* fluorinated monoclinic HfO2(-111), with 18.3 F per nm², surface F atom (bonded to 2 Hf; 0.9 Å below the surface's top heavy atom; one of 9 alike): r2SCAN ΔSCF on r2SCAN+rVV10 geometries (remark: its lab check passed, but had no case like this; the surface is metastable, as it has a lower form) F 1s ionization potential (IP, relative to vacuum, aligned to one experimental line) 692.22 eV
* TMS-functionalized α-cristobalite SiO$_2$(101) with 2.4 O-TMS and 2.4 OH per nm², F atom (in C5H2F6O2; bonded to C; one of 6 alike) of reacted hexafluoroacetylacetone (enol) (turned into C6H5F6O2 (with CH3 from the slab, on Si)), coverage 0.61 per nm²: r2SCAN ΔSCF on r2SCAN+rVV10 geometries (remark: its lab check passed, but had no case like this; one of several forms of this termination; other products may be lower) F 1s BE (vs. E$_{vac}$ of the adsorbate-free surface, one-point calibration to experiment) 693.02 eV
* a-Al$_2$O$_3$ with OH coverage of 7.2 nm⁻², F atom (in F5Mo; bonded to Mo; one of 4 alike) of reacted MoF6 (split into F5MoO (with O from the slab, with no bond to the surface) and F (on Al)), coverage 0.90 per nm²: PBEsol ΔSCF on r2SCAN+rVV10 geometries (remark: its lab check passed, but had no case like this; one small patch, and a learned potential made the glass; the surface is metastable, as it has a lower form; includes a rearrangement of the slab; other products may be lower) F 1s BE (vs. E$_{vac}$ of the adsorbate-free surface, one-point calibration to experiment) 690.45 eV
* Ir(111) surface with a 1/4 ML (2×2) oxygen overlayer in fcc hollow sites, F atom (bonded to W; one of 4 alike) of intact adsorbed WF6, coverage 0.98 per nm²: PBEsol ΔSCF on r2SCAN+rVV10 geometries (remark: its lab check passed, but had no case like this; partly dissociated, with a bond stretched by over 18%; a bond of the surface opens) Fermi-referenced F 1s XPS binding energy calibrated to a single measured peak 683.49 eV
* clean (100) surface of silicon with p(2×2) ordering of buckled dimers, F atom (in BF2; bonded to B; one of 2 alike) of reacted BF3 (split into BF2 (on Si) and F (on Si)), coverage 0.85 per nm²: r2SCAN ΔSCF on r2SCAN+rVV10 geometries (remark: its lab check passed, but had no case like this; other products may be lower) F 1s BE (vs. E$_{vac}$ of the adsorbate-free surface, one-point calibration to experiment) 691.91 eV
* Ru(0001) slab with an ordered (2×2) overlayer of O adatoms in threefold hcp positions (¼ monolayer), F atom (bonded to Mo; one of 3 alike) of intact adsorbed MoF6, coverage 0.99 per nm²: r2SCAN ΔSCF on r2SCAN+rVV10 geometries (remark: its lab check passed, but had no case like this; partly dissociated, with a bond stretched by over 18%) Fermi-referenced F 1s XPS binding energy calibrated to a single measured peak 683.20 eV
* Mo(110) slab with a p(2×1) array of O adatoms in threefold-coordinated hollows (½ monolayer), F atom (in F3S; bonded to S; F-S 1.55 Å; one of 2 alike) of reacted SF6 (split into F3S (on O) and 3 × F (on Mo)), coverage 0.89 per nm²: PBEsol ΔSCF on r2SCAN+rVV10 geometries (remark: its lab check passed, but had no case like this; other products may be lower) Fermi-referenced F 1s XPS binding energy calibrated to a single measured peak 687.22 eV
* (111)-oriented TiN with O on every N site of the next growth layer and H attached to one of every three such O atoms, F atom (bonded to Ti of the surface; accepting an H bond from O) of reacted NF3 (split into F2N (on Ti) and F (on Ti)), coverage 1.08 per nm²: PBEsol ΔSCF on r2SCAN+rVV10 geometries (remark: its lab check passed, but had no case like this; an idealized termination; other products may be lower) Fermi-referenced F 1s XPS binding energy calibrated to a single measured peak 684.53 eV
* bare amorphous InGaZnO4, F atom (bonded to W; one of 4 alike) of intact adsorbed WF6, coverage 0.86 per nm²: HSE06 ΔSCF on r2SCAN+rVV10 geometries (remark: its lab check passed, but had no case like this; one small patch, and a learned potential made the glass; partly dissociated, with a bond stretched by over 18%; a bond of the surface opens; less sure, as electrons probably drifted into a level that the hole pulls down) F 1s BE (vs. E$_{vac}$ of the adsorbate-free surface, one-point calibration to experiment) 691.52 eV
* clean NiSi(010) surface (indexed in Pnma with b as the shortest axis), F atom (bonded to Si of the surface) of reacted SiF2 (split into FSi (on Ni and Si) and F (on Si)), coverage 0.89 per nm²: PBEsol ΔSCF on r2SCAN+rVV10 geometries (remark: its lab check passed, but had no case like this; the thin slab distorts; the surface is metastable, as it has a lower form; other products may be lower) Fermi-referenced F 1s XPS binding energy calibrated to a single measured peak 685.07 eV
* β-Si$_3$N$_4$(0001) termination carrying 6.0 NH$_2$ + 6.0 NH per nm², F atom (in ClF, which has no bond to the surface; bonded to Cl; accepting an H bond from N) of reacted ClF3 (split into ClF2 (with no bond to the surface) and F (on N)), coverage 0.67 per nm²: PBEsol ΔSCF on r2SCAN+rVV10 geometries (remark: its lab check passed, but had no case like this; other products may be lower; less sure, as electrons probably drifted into a level that the hole pulls down) F 1s BE (vs. E$_{vac}$ of the adsorbate-free surface, one-point calibration to experiment) 688.50 eV
* pristine RuAl(110), F atom (in CF; bonded to C) of reacted CF2 (split into CF (on Ru) and F (on Al)), coverage 1.00 per nm²: RPBE ΔSCF on r2SCAN+rVV10 geometries (remark: its lab check passed, but had no case like this; other products may be lower) Fermi-referenced F 1s XPS binding energy calibrated to a single measured peak 685.90 eV
* pristine NiAl(110), F atom (bonded to Ta; one of 3 alike) of intact adsorbed TaF5, coverage 1.08 per nm²: RPBE ΔSCF on r2SCAN+rVV10 geometries (remark: its lab check passed, but had no case like this) Fermi-referenced F 1s XPS binding energy calibrated to a single measured peak 684.87 eV